DFT results

r²SCAN-D4//ωB97X-D3(BJ) gives the gas-phase dissociation SiHFBrI → SiHBrI + F (remark: not checked against measurements) a bond dissociation energy at 0 K of 6.24 eV.
LAK ΔSCF on r²SCAN geometries predicts that an O atom (neighbours Ga at 1.93 Å (which has 5 O), Zn at 2.15 Å (4 O), In at 2.23 Å (6 O), In at 2.23 Å (4 O); 2.47 Å from the defect) at an O vacancy (charge +2; the missing O was bonded to 1 In, 1 Ga and 1 Zn; nearest metals Ga at 2.1 Å, Zn at 2.1 Å, In at 2.5 Å, Ga at 3.0 Å and Zn at 3.4 Å) in InGaZnO$_4$ with an amorphous structure (remark: not checked against measurements; a learned potential made the glass; without the cell's charged background, about 0.2 eV higher per unit of positive charge) has an O 1s binding energy relative to the average for oxygen in the defect-free film of 0.40 eV.
HSE06-D3(BJ)//r²SCAN+rVV10 predicts that the reaction In* + NH3(g) → In(NH3)* at a top In atom (originally bonded to 3 O and 3 F) on fluorinated bixbyite In$_2$O$_3$(111) with 3.4 F/nm² (simulation cell with a 1.78 nm² cross-section parallel to the surface) (remark: not checked against measurements; a state may be metastable) has a reaction energy of the ligand uptake step of -0.80 eV.
r2SCAN meta-GGA predicts that SiO$_2$ [P3$_1$21] (alpha-quartz, compressed in the [2-1-10] direction with the remaining stresses relaxed to zero) has a lowest vibrational frequency of a small supercell strained 16% in compression (rigid translations removed, imaginary shown as negative) of 2.60 THz.
RPBE on r²SCAN geometries predicts that vacancy-mediated migration of ruthenium in TiN [Fm-3m] (on the Ti sublattice, in a pair with one Ti vacancy) (remark: the same calculation in r2SCAN missed its lab check) has an activation energy of diffusion at a fixed vacancy concentration of 2.99 eV.
harmonic transition-state theory on r²SCAN+rVV10//rev-vdW-DF2 predicts that SiHI(ads) → SiH(ads) + I(ads) on C54-TiSi$_2$(131) (Si/Ti termination, a < b < c) (remark: the same calculation in rev-vdW-DF2 missed its lab check on barriers) has a lg(k$_{fwd}$/s⁻¹) at 200 °C of 11.7, a lg(k$_{fwd}$/s⁻¹) at 300 °C of 11.8, a lg(k$_{fwd}$/s⁻¹) at 400 °C of 11.9 and a log10 of the site-normalized backward rate constant in s⁻¹ at unit coverages, 300 °C of 8.0.
HSE06-D3(BJ)//r²SCAN+rVV10 with a ωB97M-V cluster correction predicts that the reaction B(CH3)3(g) → B(CH3)2* + CH3* (dissociative adsorption) at the two atoms of one dimer (bare Ge and bare Ge) on otherwise H-covered Ge(001)-2×1 (2.56 nm² cell) (remark: r2SCAN+rVV10 missed its lab check on barriers) has an E$_a$ from the adsorbed state of 0.51 eV, a transition state energy with respect to the isolated reactants of 0.01 eV, a reverse barrier of 1.48 eV and an energetic span δE, max(E$_j$ − E$_i$) with state j after state i of 0.51 eV.
transition-state theory on r²SCAN+rVV10 gives the reaction Ru(tmm)(CO)3 → Ru(tmm)(CO)2* + CO* (Ru(tmm)(CO)3 = tricarbonyl(trimethylenemethane)ruthenium) on Ru (0001), bare (supercell area 1.01 nm², p$_{gas}$ = 10 Pa) (remark: this method missed its lab check on sticking probabilities; an unconfirmed saddle; the adsorbed molecule has a nearly broken bond; the product can fall back, so it assumes a further step that takes 1 s; with estimated vibrations) a log10(net TOF / s⁻¹) at 150 °C, without competing reactions of 0.5, a log10(net TOF / s⁻¹) at 250 °C, without competing reactions of 0.6, a log10(net TOF / s⁻¹) at 350 °C, without competing reactions of 0.6 and a log10(net TOF / s⁻¹) at 450 °C, without competing reactions of 0.6.
r²SCAN+rVV10 gives (001)-oriented polar orthorhombic Hf$_{0.5}$Zr$_{0.5}$O$_2$ (space group Pca2_1) between short-circuited (110)-oriented tungsten electrodes (sharp-interface monodomain model, 8 cation planes, ordered alloy supercell, W (bcc, Im-3m) strained to the film's in-plane cell, cubic fluorite reference for P) (remark: not checked against measurements) a ratio of the out-of-plane polarization in the middle of the film to that of the bulk of 107 %.
PBE0-D3(BJ)//ωB97X-D3(BJ) predicts that the gas-phase ion-pair formation e⁻ + ZrCp(NMe2) → ZrCp⁺ + NMe2⁻ + e⁻ (remark: not checked against measurements) has a 0 K thermochemical limit for the reaction of 8.72 eV.
HSE06 ΔSCF predicts that an As atom (bonded to 1 Al at 2.42 Å, 1 As at 2.52 Å, 1 Ga at 2.64 Å and 1 In at 2.66 Å; 1.3 Å into the In0.5Ga0.5As from the interface) in a stack of overlayer of Al$_2$O$_3$ on (001)-oriented In$_{0.5}$Ga$_{0.5}$As terminated by arsenic atoms (remark: atoms' shifts narrowly missed their lab check; one small model of the interface; the alloy is an ordered stand-in) has a ΔBE(As 3d) vs. the In$_{0.5}$Ga$_{0.5}$As interior mean of 0.08 eV.
HSE06 on r²SCAN geometries gives an O atom (neighbours Ga at 1.85 Å (which has 4 O), Ga at 1.86 Å (3 O), Zn at 2.07 Å (5 O); 3.06 Å from the defect) at an O vacancy (charge +1; the missing O was bonded to 2 Ga and 1 Zn; nearest metals Ga at 1.1 Å, Ga at 2.1 Å, Zn at 2.4 Å, Zn at 3.1 Å and Zn at 3.6 Å) in amorphous phase of In-Ga-Zn-O with 1:3:6 cation stoichiometry (remark: a learned potential made the glass; this form is never the stable one in HSE06) a s-orbital spin population in the atom's PAW sphere of 0.005 electrons and a p spin population ρ$_p$ inside the atom's PAW sphere of 0.078 electrons.